GGA-PBE gives CdZn2O3 (Imm2) (+0.75% biaxial strain in the (100) plane) a maximum first-shell bond length around zinc of 2.021 angstrom and a perpendicular strain ε⊥ along the (100) normal of -0.743 %.

GGA-PBE gives BeZn2 (#38) (biaxially strained by -0.5% in the (100) plane) a maximum first-shell bond length around zinc of 2.861 angstrom and a perpendicular strain ε⊥ along the (100) normal of 0.314 %.

r²SCAN predicts that ordered Cd0.25Zn0.75Se0.5Te0.5 (#6) (P = 0.5 GPa) has a maximum first-shell bond length around zinc of 2.653 angstrom and a ΔV/V0 of -0.935 %.

GGA-PBE gives ordered Mg0.5Zn0.5S0.5Se0.25Te0.25 (#1) (biaxially strained by -3% in the (001) plane) a maximum first-shell bond length around zinc of 2.613 angstrom and a perpendicular strain ε⊥ along the (001) normal of 3.075 %.

GGA-PBEsol predicts that ZnTa2O6 (C2/m) (at 20 GPa) has a maximum first-shell bond length around zinc of 1.840 angstrom and a ΔV/V0 of -12.78 %.

GGA-PBE predicts that Zn6CN2Te (#31) (biaxially strained by +1.2% in the (100) plane) has a maximum first-shell bond length around zinc of 2.058 angstrom and a perpendicular strain ε⊥ along the (100) normal of -0.780 %.

GGA-PBEsol gives MgZn3O4 (Cm) (at 2.5 GPa) a maximum first-shell bond length around zinc of 1.982 angstrom and a ΔV/V0 of -1.710 %.

GGA-PBEsol gives MnZnSe2 (#12) (biaxially strained by +2% in the (001) plane) a maximum first-shell bond length around zinc of 2.672 angstrom and a perpendicular strain ε⊥ along the (001) normal of -1.972 %.

GGA-PBE predicts that ordered Mg0.75Zn0.25O (#65) has a maximum first-shell bond length around zinc of 2.162 angstrom.

GGA-PBE gives Zn6S5Te (#8) (under uniaxial strain of -2% in the [100] direction) a maximum first-shell bond length around zinc of 2.592 angstrom and a mean transverse strain ε_trans of 0.567 %.

GGA-PBEsol predicts that Mg4CdZnO6 (#10) (P = 12 GPa) has a maximum first-shell bond length around zinc of 2.177 angstrom and a ΔV/V0 of -6.328 %.

GGA-PBE predicts that ordered Mg0.2Zn0.8O (#8) (biaxially strained by -1.2% in the (100) plane) has a maximum first-shell bond length around zinc of 2.005 angstrom and a perpendicular strain ε⊥ along the (100) normal of 1.264 %.

GGA-PBE predicts that ordered Cd0.25Zn0.75O (#8) (biaxially strained by +1.5% in the (001) plane) has a maximum first-shell bond length around zinc of 2.072 angstrom and a perpendicular strain ε⊥ along the (001) normal of -1.693 %.

GGA-PBEsol gives Zr4PtZn (#12) (biaxially strained by -1% in the (001) plane) a maximum first-shell bond length around zinc of 2.879 angstrom and a perpendicular strain ε⊥ along the (001) normal of 0.945 %.

GGA-PBE gives ZnSiO3 (#44) (under uniaxial strain of -3% in the [010] direction) a maximum first-shell bond length around zinc of 2.041 angstrom and a mean transverse strain ε_trans of 0.570 %.

GGA-PBE predicts that ZnAl6SiN8 (#6) (biaxially strained by +0.75% in the (010) plane) has a maximum first-shell bond length around zinc of 2.087 angstrom and a perpendicular strain ε⊥ along the (010) normal of -0.455 %.